Calculated properties

At the r2SCAN+rVV10 level, Im-3m K(100) on I4/mmm Ba2HfS4(001) shows a shortest distance across of 3.00 Å and an interface dipole of -0.600 eV.
At the r2SCAN+rVV10 level, the Im-3m cesium(100)/P4mm barium titanate (100) interface shows a shortest distance across of 2.91 Å and an interface dipole of -2.23 eV.
According to r2SCAN+rVV10, the P-3m1 platinum ditelluride (0001)/Fm-3m zirconia(111) interface has a shortest distance across of 3.20 Å and an interface dipole of -0.0388 eV.
According to r2SCAN+rVV10, the P63/mmc nickel arsenide (10-10)/F-43m indium arsenide (110) interface has a shortest distance across of 2.43 Å and an interface dipole of 0.522 eV.
At the r2SCAN+rVV10 level, the P6/mmm aluminum diboride (10-11)/Ia-3d YAG(110) interface shows a shortest distance across of 1.53 Å.
According to r2SCAN+rVV10, the P63/mmc carbon(0001)/R3m molybdenum disulfide (0001) interface has a shortest distance across of 3.38 Å and an interface dipole of -0.537 eV.
According to r2SCAN+rVV10, the Fm-3m aluminum(110)/Pm-3m Ca3PN(110) interface has a shortest distance across of 1.88 Å and an interface dipole of 2.87 eV.
At the r2SCAN+rVV10 level, the Fm-3m aluminum(100)/P21/c NdCuS2(011) interface shows a shortest distance across of 2.33 Å and an interface dipole of 0.252 eV.
At the r2SCAN+rVV10 level, the Fm-3m palladium(111)/Cmc21 Ag2GeS3(100) interface shows a shortest distance across of 2.31 Å and an interface dipole of 0.348 eV.
At the r2SCAN+rVV10 level, the Fm-3m gold(111)/Cmc21 rubidium trisulfide (110) interface shows a shortest distance across of 2.50 Å and an interface dipole of 1.98 eV.
According to r2SCAN+rVV10, the Cmcm scandium digermanide (010)/I4/mmm Sr3Ti2O7(001) interface, lattice match 2 has a shortest distance across of 2.02 Å and an interface dipole of 1.62 eV.
At the r2SCAN+rVV10 level, C2/m TaSb2(001) on R-3 CaPtF6(01-12) shows a shortest distance across of 1.94 Å and an interface dipole of -1.89 eV.
At the r2SCAN+rVV10 level, the Pm-3m ruthenium aluminide (110)/C2/m arsenic telluride (001) interface shows a shortest distance across of 2.31 Å and an interface dipole of 0.717 eV.
According to r2SCAN+rVV10, P63/mmc Mg(0001) on F-43m BP(110) has a shortest distance across of 2.34 Å and an interface dipole of -1.55 eV.
According to r2SCAN+rVV10, Fm-3m ThN(100) on P-43n Ag3PO4(100) has a shortest distance across of 2.22 Å and an interface dipole of -2.69 eV.
According to r2SCAN+rVV10, the I4/mmm Ba3In2O6(001)/Fd-3m germanium(100) interface has a shortest distance across of 2.00 Å and an interface dipole of -2.88 eV.
At the r2SCAN+rVV10 level, the Cmcm tantalum monoboride (010)/Fd-3m silver molybdate (110) interface shows a shortest distance across of 1.94 Å and an interface dipole of -0.284 eV.
At the r2SCAN+rVV10 level, the Pnma dinickel germanide (001)/Immm LiC(101) interface shows a shortest distance across of 1.86 Å and an interface dipole of 1.98 eV.
According to r2SCAN+rVV10, Pm-3m AuZn(110) on Pnma YF3(010) has a shortest distance across of 2.31 Å and an interface dipole of 0.802 eV.
According to r2SCAN+rVV10, the Pm-3m SmRh(110)/Pbcn bismuth vanadate (010) interface has a shortest distance across of 2.25 Å and an interface dipole of -1.64 eV.
At the r2SCAN+rVV10 level, P6422 TaSi2(10-10) on I4/mmm CaO2(001) shows a shortest distance across of 1.62 Å and an interface dipole of 2.23 eV.
At the r2SCAN+rVV10 level, the P4/mmm NbRu(101)/P-3m1 SrMg2As2(0001) interface, lattice match 2 shows a shortest distance across of 2.65 Å and an interface dipole of 1.77 eV.
At the r2SCAN+rVV10 level, the Pm-3m ruthenium aluminide (110)/R-3c alumina(01-12) interface shows a shortest distance across of 1.98 Å and an interface dipole of 0.842 eV.
At the r2SCAN+rVV10 level, Imm2 Cu2GeTe3(010) on Fm-3m MgO(100) shows a shortest distance across of 3.02 Å and an interface dipole of 0.514 eV.